DFT results

With r2SCAN, we obtain for Ge2W in P6222, No. 180 an elongation ratio of the Wulff shape of 1.02 and a Wulff shape flatness of 1.
Calculations on stannite-type Ag2GeS4Zn with r²SCAN+rVV10 yield an elongation ratio of the Wulff shape of 1.01, a Wulff shape flatness of 1, a largest {hkl} Wulff area fraction of 25 %, a weighted surface energy of the Wulff shape of 0.60 J/m², a formation energy ΔE_f for a 5 nm crystallite of -0.344 eV per atom and a sphericity of the equilibrium crystal shape of 0.96.
Calculations on MgCrO4 in Cmcm with r²SCAN+rVV10 yield an elongation ratio of the Wulff shape of 1.14, a Wulff shape flatness of 1.36, a largest {hkl} Wulff area fraction of 39 %, a weighted surface energy of the Wulff shape of 0.76 J/m², a formation energy ΔE_f for a 5 nm crystallite of -2.237 eV per atom and a sphericity of the equilibrium crystal shape of 0.91.
With r²SCAN+rVV10, we obtain for monoclinic BiCrO3 an elongation ratio of the Wulff shape of 1.04, a Wulff shape flatness of 1.01, a largest {hkl} Wulff area fraction of 43 %, a weighted surface energy of the Wulff shape of 1.321 J/m², a formation energy ΔE_f for a 5 nm crystallite of -1.782 eV per atom and a sphericity of the equilibrium crystal shape of 0.91.
Calculations on B2HgO6Sn in R-3, No. 148 with r²SCAN+rVV10 yield an elongation ratio of the Wulff shape of 1, a Wulff shape flatness of 1.138, a largest {hkl} Wulff area fraction of 58 %, a weighted surface energy of the Wulff shape of 0.97 J/m², a formation energy ΔE_f for a 5 nm crystallite of -1.897 eV per atom and a sphericity of the equilibrium crystal shape of 0.91.
Calculations on NTa in P-62m, No. 189 with r2SCAN yield an elongation ratio of the Wulff shape of 1, a Wulff shape flatness of 1.223, a largest {hkl} Wulff area fraction of 52 %, a weighted surface energy of the Wulff shape of 2.77 J/m², a formation energy ΔE_f for a 5 nm crystallite of -1.110 eV per atom and a sphericity of the equilibrium crystal shape of 0.95.
Calculations on ordered CdSn0.5Ge0.5P2 in I-4, No. 82 with r²SCAN+rVV10 yield an elongation ratio of the Wulff shape of 1, a Wulff shape flatness of 1.01, a largest {hkl} Wulff area fraction of 26 %, a weighted surface energy of the Wulff shape of 0.88 J/m², a formation energy ΔE_f for a 5 nm crystallite of 0.005 eV per atom and a sphericity of the equilibrium crystal shape of 0.96.
Calculations on In2Sc3Te6 in C2/m, No. 12 with r²SCAN+rVV10 yield an elongation ratio of the Wulff shape of 1.04, a Wulff shape flatness of 1.84, a largest {hkl} Wulff area fraction of 39 %, a weighted surface energy of the Wulff shape of 0.38 J/m², a formation energy ΔE_f for a 5 nm crystallite of -0.958 eV per atom and a sphericity of the equilibrium crystal shape of 0.85.
With r²SCAN+rVV10, we obtain for NaSe2Y in R-3m, No. 166 an elongation ratio of the Wulff shape of 1, a Wulff shape flatness of 1.172, a largest {hkl} Wulff area fraction of 81 %, a weighted surface energy of the Wulff shape of 0.56 J/m², a formation energy ΔE_f for a 5 nm crystallite of -1.869 eV per atom and a sphericity of the equilibrium crystal shape of 0.84.
Calculations on BaF6Ti in R-3m, No. 166 with r2SCAN yield an elongation ratio of the Wulff shape of 1.56, a Wulff shape flatness of 1, a largest {hkl} Wulff area fraction of 68 %, a weighted surface energy of the Wulff shape of 0.32 J/m², a formation energy ΔE_f for a 5 nm crystallite of -3.934 eV per atom and a sphericity of the equilibrium crystal shape of 0.88.
Calculations on BaN2 in C2/c, No. 15 with r²SCAN+rVV10 yield an elongation ratio of the Wulff shape of 1, a Wulff shape flatness of 1.13, a largest {hkl} Wulff area fraction of 63 %, a weighted surface energy of the Wulff shape of 0.56 J/m² and a formation energy ΔE_f for a 5 nm crystallite of -0.665 eV per atom.
Calculations on CGa2Zr6 in P21/c, No. 14 with r2SCAN yield an elongation ratio of the Wulff shape of 1.03, a Wulff shape flatness of 1.019, a largest {hkl} Wulff area fraction of 32 %, a weighted surface energy of the Wulff shape of 1.71 J/m², a formation energy ΔE_f for a 5 nm crystallite of -0.245 eV per atom and a sphericity of the equilibrium crystal shape of 0.95.
Calculations on ZrCoGe in Pnma with r2SCAN yield an elongation ratio of the Wulff shape of 1.12, a Wulff shape flatness of 1.07, a largest {hkl} Wulff area fraction of 28 %, a weighted surface energy of the Wulff shape of 1.89 J/m², a formation energy ΔE_f for a 5 nm crystallite of -0.449 eV per atom and a sphericity of the equilibrium crystal shape of 0.95.
With r2SCAN, we obtain for N5Tm4Zr in I4/m, No. 87 an elongation ratio of the Wulff shape of 1, a Wulff shape flatness of 1.02, a weighted surface energy of the Wulff shape of 1.36 J/m², a formation energy ΔE_f for a 5 nm crystallite of -1.951 eV per atom and a sphericity of the equilibrium crystal shape of 0.81.
With r2SCAN, we obtain for Gd2Hf2O7 in Fd-3m an elongation ratio of the Wulff shape of 1, a Wulff shape flatness of 1, a weighted surface energy of the Wulff shape of 1.303 J/m², a formation energy ΔE_f for a 5 nm crystallite of -3.659 eV per atom and a sphericity of the equilibrium crystal shape of 0.93.
With r²SCAN+rVV10, we obtain for Bi2La4Te in I-42d, No. 122 an elongation ratio of the Wulff shape of 1, a Wulff shape flatness of 1.03, a largest {hkl} Wulff area fraction of 16 %, a weighted surface energy of the Wulff shape of 0.945 J/m², a formation energy ΔE_f for a 5 nm crystallite of -1.026 eV per atom and a sphericity of the equilibrium crystal shape of 0.98.
Calculations on LiTe6Zr3 in P-3m1, No. 164 with optB86b-vdW yield an elongation ratio of the Wulff shape of 1, a Wulff shape flatness of 2.54, a largest {hkl} Wulff area fraction of 52 %, a weighted surface energy of the Wulff shape of 0.41 J/m², a formation energy ΔE_f for a 5 nm crystallite of -0.830 eV per atom and a sphericity of the equilibrium crystal shape of 0.79.
With r²SCAN+rVV10, we obtain for Mo5Sb4 in I4/m, No. 87 an elongation ratio of the Wulff shape of 1.67, a Wulff shape flatness of 1, a largest {hkl} Wulff area fraction of 56 %, a weighted surface energy of the Wulff shape of 1.076 J/m², a formation energy ΔE_f for a 5 nm crystallite of 0.222 eV per atom and a sphericity of the equilibrium crystal shape of 0.89.
Calculations on C5Zr8 in R-3m, No. 166 with r2SCAN yield an elongation ratio of the Wulff shape of 1, a Wulff shape flatness of 1.097, a weighted surface energy of the Wulff shape of 1.92 J/m² and a formation energy ΔE_f for a 5 nm crystallite of -0.559 eV per atom.
Calculations on Th3P4-type As4Th3 with r²SCAN+rVV10 yield an elongation ratio of the Wulff shape of 1, a Wulff shape flatness of 1, a weighted surface energy of the Wulff shape of 1.38 J/m², a formation energy ΔE_f for a 5 nm crystallite of -1.303 eV per atom and a sphericity of the equilibrium crystal shape of 0.98.
With r²SCAN+D4, we obtain for IIrPr in P-3m1, No. 164 an elongation ratio of the Wulff shape of 1, a Wulff shape flatness of 10.26, a largest {hkl} Wulff area fraction of 84 %, a weighted surface energy of the Wulff shape of 0.22 J/m² and a sphericity of the equilibrium crystal shape of 0.44.
With r2SCAN, we obtain for Tm3As2S in Immm an elongation ratio of the Wulff shape of 1.03, a Wulff shape flatness of 1.003, a weighted surface energy of the Wulff shape of 0.77 J/m², a formation energy ΔE_f for a 5 nm crystallite of -1.819 eV per atom and a sphericity of the equilibrium crystal shape of 0.81.
With r²SCAN+rVV10, we obtain for In4NiSr in Cmcm, No. 63 an elongation ratio of the Wulff shape of 1.01, a Wulff shape flatness of 1.004, a largest {hkl} Wulff area fraction of 32 %, a weighted surface energy of the Wulff shape of 0.98 J/m², a formation energy ΔE_f for a 5 nm crystallite of -0.228 eV per atom and a sphericity of the equilibrium crystal shape of 0.96.
Calculations on CHfZr in C2/m, No. 12 with r2SCAN yield an elongation ratio of the Wulff shape of 1, a Wulff shape flatness of 1.3, a weighted surface energy of the Wulff shape of 1.929 J/m², a formation energy ΔE_f for a 5 nm crystallite of -0.445 eV per atom and a sphericity of the equilibrium crystal shape of 0.87.
Calculations on BaZn(CO3)2 in R-3 with r²SCAN+rVV10 yield an elongation ratio of the Wulff shape of 1, a Wulff shape flatness of 1.34, a largest {hkl} Wulff area fraction of 81 %, a weighted surface energy of the Wulff shape of 0.51 J/m², a formation energy ΔE_f for a 5 nm crystallite of -1.977 eV per atom and a sphericity of the equilibrium crystal shape of 0.86.
With r2SCAN, we obtain for Sc5Sb4Te in Immm an elongation ratio of the Wulff shape of 1, a Wulff shape flatness of 1.007, a weighted surface energy of the Wulff shape of 0.54 J/m², a formation energy ΔE_f for a 5 nm crystallite of -1.056 eV per atom and a sphericity of the equilibrium crystal shape of 0.81.
Calculations on Mn3Co4Ge in I4/mmm with r2SCAN yield an elongation ratio of the Wulff shape of 1, a Wulff shape flatness of 1.03, a largest {hkl} Wulff area fraction of 20 %, a weighted surface energy of the Wulff shape of 2.207 J/m², a formation energy ΔE_f for a 5 nm crystallite of 0.003 eV per atom and a sphericity of the equilibrium crystal shape of 0.96.
With r2SCAN, we obtain for Ba6Ir in Pnma an elongation ratio of the Wulff shape of 1.01, a Wulff shape flatness of 1.026, a largest {hkl} Wulff area fraction of 29 %, a weighted surface energy of the Wulff shape of 0.29 J/m², a formation energy ΔE_f for a 5 nm crystallite of -0.058 eV per atom and a sphericity of the equilibrium crystal shape of 0.94.
Calculations on BiScSe3 in P21/m, No. 11 with r²SCAN+rVV10 yield an elongation ratio of the Wulff shape of 1.23, a Wulff shape flatness of 1.211, a largest {hkl} Wulff area fraction of 29 %, a weighted surface energy of the Wulff shape of 0.48 J/m², a formation energy ΔE_f for a 5 nm crystallite of -1.063 eV per atom and a sphericity of the equilibrium crystal shape of 0.89.
Calculations on CY2 electride with r²SCAN+rVV10 yield an elongation ratio of the Wulff shape of 1, a Wulff shape flatness of 1.31, a weighted surface energy of the Wulff shape of 1.13 J/m² and a formation energy ΔE_f for a 5 nm crystallite of -0.209 eV per atom.
With r²SCAN+rVV10, we obtain for AsCaLi in Pnma, No. 62 an elongation ratio of the Wulff shape of 1.01, a Wulff shape flatness of 1.02, a largest {hkl} Wulff area fraction of 23 %, a weighted surface energy of the Wulff shape of 0.973 J/m², a formation energy ΔE_f for a 5 nm crystallite of -1.085 eV per atom and a sphericity of the equilibrium crystal shape of 0.96.
Calculations on HfScSi2 in Amm2, No. 38 with r2SCAN yield an elongation ratio of the Wulff shape of 1.09, a Wulff shape flatness of 1.093, a largest {hkl} Wulff area fraction of 66 %, a weighted surface energy of the Wulff shape of 1.58 J/m², a formation energy ΔE_f for a 5 nm crystallite of -0.618 eV per atom and a sphericity of the equilibrium crystal shape of 0.90.